DFT results

Calculations on the etch step (*Ge)2GeBr2 + Br(g) → (*Ge)GeBr3 + *Ge• (Br• breaking the Ge-Ge back bond; once the site has reacted with 1 HBr) on Ge(100)-(2×1), with one H on each dimer atom (1.28 nm² cell) with rev-vdW-DF2//r²SCAN+rVV10 (remark: r2SCAN+rVV10 missed its lab check on barriers; a barrierless path may exist; its electronic state is in doubt; semilocal DFT tends to lower or remove radicals' barriers; the path was followed in a higher electronic state; the saddle covers only part of the step) yield an activation barrier relative to the adsorbed state of 0.02 eV, an activation energy of the reverse reaction, measured from an intermediate of 0.20 eV and an overall energy barrier (largest energy rise from any state to any later state) of 0.20 eV. With rev-vdW-DF2//r²SCAN+rVV10, we obtain for the etch step (*O)2SiCl2 + HCl(g) + H2O(g) → (*O)SiCl3 + *OH + H2O(g) (HCl breaking the Si-O back bond, with H2O as the proton's relay; once the site has reacted with 1 HCl) on Cl-terminated α-cristobalite SiO2(101) (4.9 Cl nm⁻²) (A_cell = 1.63 nm²) (remark: r2SCAN+rVV10 missed its lab check on barriers) an activation barrier relative to the adsorbed reactants of 1.46 eV, a barrier height relative to the separated reactants of 0.87 eV, an activation energy of the reverse reaction starting from the adsorbed products of 0.61 eV and an effective activation energy Ea,eff (largest rise from any state to any subsequent state, desorption included) of 1.46 eV. Calculations on the ligand transfer F* + CCl4 → Cl* + CFCl3, which hands Cl to a top Zr atom (originally bonded to 6 F) on (-111) face of β-ZrF4 (1.80 nm² slab cell) with rev-vdW-DF2//r²SCAN+rVV10 (remark: r2SCAN+rVV10 missed its lab check on barriers; a lower path may exist; the saddle may be that of another motion) yield an activation barrier relative to the adsorbed state of 1.29 eV, a TS energy relative to separated reactants of 0.87 eV, an activation energy of the reverse reaction, measured from the adsorbed products of 1.11 eV and an Ea,overall (largest rise from any state to a later one, incl. desorption) of 1.29 eV. With r²SCAN+rVV10, we obtain for the etch step *AlBr + HBr(g) → *AlBr-Br + H (on 1 Br) (HBr splitting its H-Br bond; once the site has reacted with 1 HBr) on amorphous-phase Al2O3 with a clean, unfunctionalized surface (Al site with starting neighbours O 1.71 Å, O 1.79 Å, O 1.82 Å, Br 2.27 Å, cell area 1.11 nm²) (remark: not checked against measurements; a lower path may exist; one patch of a glass that a learned potential made) an activation barrier relative to the adsorbed reactants of 0.88 eV and a barrier height relative to the separated reactants of 0.28 eV. With RPBE//r²SCAN+rVV10, we obtain for the etch step (*N)2SiF2 + FNO(g) → (*N)SiF3 + *N(NO) (FNO breaking the Si-N back bond; once the site has reacted with 1 HF) on amorphous Si3N4 with surface concentrations [F] = 4.3 nm⁻² and [NH] = 4.3 nm⁻² (at the silicon atom that originally has 1.58 and 1.58 Å Si-F bonds and 1.72 and 1.74 Å Si-N bonds, losing the 1.72 Å bond, 1.16 nm² per cell) (remark: r2SCAN+rVV10 missed its lab check on barriers; a lower path may exist; its edge-sharing tetrahedra may be unusually reactive; one patch of a glass that a learned potential made; one site of one small amorphous model; the surface is metastable, as it has a lower form) an activation barrier relative to the adsorbed reactants of 0.98 eV and a barrier height relative to the separated reactants of 0.93 eV. With r²SCAN+rVV10, we obtain for the reaction O-H* + O-GaCl2* → (O)2GaCl* + HCl (later ligand exchange; following O-H* + GaCl3 → O-GaCl2* + HCl; the grafted Ga is bonded to one O and two OH of the surface) on hydroxylated beta-Ga2O3 (010) surface with 5.8 terminal and 5.8 bridging OH groups per square nanometre (in-plane supercell area 1.37 nm²) (remark: this method missed its lab check on barriers; a lower path may exist; the saddle may be that of another motion) a ΔE‡ of 1.48 eV, a reverse reaction barrier relative to the adsorbed product state of 0.11 eV and an Ea,overall incl. desorption (largest energy increase from any state to a later one) of 1.81 eV. Calculations on the etch step *Ga + *PH2 + HCl(g) → *Ga-Cl + PH3(g) (HCl turning PH2 into PH3; once the site has reacted with 2 HCl) on bare GaP(110) (1.25 nm² cell) with r²SCAN+rVV10 (remark: not checked against measurements; a lower path may exist; the saddle may be that of another motion) yield an activation barrier relative to the adsorbed state of 0.77 eV, a TS energy relative to separated reactants of 0.36 eV and a reverse barrier (from the adsorbed state) of 0.81 eV. With rev-vdW-DF2//r²SCAN+rVV10, we obtain for the reaction Si-H* + MgCp2 → Si-C5H5* + MgH(C5H5) (ligand's swap with surface hydrogen) on hydrogen-passivated Si(100)-2×1 surface with one H bonded to each dimer Si atom (A_cell = 1.18 nm²) (remark: not checked against measurements) an energy barrier relative to the adsorbed reactants of 1.47 eV, an ETS relative to the separated reactants of 0.96 eV, a reverse barrier height measured from the adsorbed product state of 0.22 eV and an overall ΔE‡ including the desorption step (greatest rise from any state to any that follows it) of 1.49 eV. With r²SCAN+rVV10, we obtain for the etch step (*Ge)2GeCl2 + HCl(g) → (*Ge)GeCl3 + *GeH (HCl breaking the Ge-Ge back bond; once the site has reacted with 1 HCl) on (100) surface of Si0.5Ge0.5 in the 2×1 reconstruction with one Cl at each end of every dimer (Ge site with initial bond lengths Ge–Cl 2.17 and 2.18 Å, Ge–Ge 2.45 and 2.46 Å, cleavage of the 2.46 Å bond, 1.22 nm² surface cell) (remark: this method missed its lab check on barriers; includes the strain of a crowded layer; one random arrangement of the alloy) an activation barrier relative to the adsorbed reactants of 1.61 eV, a barrier height relative to the separated reactants of 1.40 eV, a backward barrier of 1.64 eV and an overall activation energy (maximum energy increase from any state to any subsequent state) of 1.61 eV.